Simulation summary

Crystal & Space group & Functional & Result \\
\hline
orthorhombic silver protactinium sulfide (AgPaS$_3$) & Pmc2$_1$, No. 26 & r2SCAN meta-GGA & plasma energy ħω_p 0.23 eV; √⟨v_F²⟩ 1.32 ×10⁵ m/s; smallest intraband plasma frequency 0.15 eV; maximum plasma energy ħω_p 0.26 eV \\
NbNiAl & Imma & r2SCAN meta-GGA & plasma energy ħω_p 2.73 eV; √⟨v_F²⟩ 2.95 ×10⁵ m/s; ρ·λ 21.6 ×10⁻¹⁶ Ω m²; smallest intraband plasma frequency 2.66 eV; maximum plasma energy ħω_p 2.82 eV; product of resistivity and electron mean free path along the most favourable axis 19.8 ×10⁻¹⁶ Ω m² \\
rhombohedral HgIn intermetallic & R$\bar{3}$m, No. 166 & r2SCAN meta-GGA & plasma energy ħω_p 9.13 eV; √⟨v_F²⟩ 14.1 ×10⁵ m/s; ρ·λ 8.55 ×10⁻¹⁶ Ω m²; smallest intraband plasma frequency 8.92 eV; maximum plasma energy ħω_p 9.54 eV; product of resistivity and electron mean free path along the most favourable axis 7.81 ×10⁻¹⁶ Ω m² \\
C40 niobium digermanide & - & r2SCAN meta-GGA & plasma energy ħω_p 3.44 eV; √⟨v_F²⟩ 3.81 ×10⁵ m/s; ρ·λ 17.8 ×10⁻¹⁶ Ω m²; smallest intraband plasma frequency 3.29 eV; maximum plasma energy ħω_p 3.71 eV; product of resistivity and electron mean free path along the most favourable axis 17.6 ×10⁻¹⁶ Ω m² \\
monoclinic Ba$_5$Pd$_2$Au$_5$ intermetallic & C2/m, No. 12 & r2SCAN meta-GGA & plasma energy ħω_p 2.51 eV; √⟨v_F²⟩ 3.74 ×10⁵ m/s; ρ·λ 33.1 ×10⁻¹⁶ Ω m²; smallest intraband plasma frequency 2.28 eV; maximum plasma energy ħω_p 2.74 eV; product of resistivity and electron mean free path along the most favourable axis 29.1 ×10⁻¹⁶ Ω m² \\
monoclinic AgAu$_3$InGa intermetallic & P2$_1$/m, No. 11 & r2SCAN meta-GGA & plasma energy ħω_p 6.38 eV; √⟨v_F²⟩ 10.5 ×10⁵ m/s; ρ·λ 13.4 ×10⁻¹⁶ Ω m²; smallest intraband plasma frequency 5.95 eV; maximum plasma energy ħω_p 6.60 eV; product of resistivity and electron mean free path along the most favourable axis 12.4 ×10⁻¹⁶ Ω m² \\
monoclinic BaRh(PO$_4$)$_2$ & C2/m, No. 12 & r2SCAN meta-GGA & plasma energy ħω_p 1.03 eV; √⟨v_F²⟩ 1.58 ×10⁵ m/s; ρ·λ 79.0 ×10⁻¹⁶ Ω m²; smallest intraband plasma frequency 0.40 eV; maximum plasma energy ħω_p 1.41 eV; product of resistivity and electron mean free path along the most favourable axis 41.7 ×10⁻¹⁶ Ω m² \\
trigonal Mo$_3$ReBe$_8$ intermetallic & P3m1, No. 156 & r2SCAN meta-GGA & plasma energy ħω_p 3.99 eV; √⟨v_F²⟩ 5.35 ×10⁵ m/s; ρ·λ 18.1 ×10⁻¹⁶ Ω m²; smallest intraband plasma frequency 3.73 eV; maximum plasma energy ħω_p 4.47 eV; product of resistivity and electron mean free path along the most favourable axis 15.5 ×10⁻¹⁶ Ω m² \\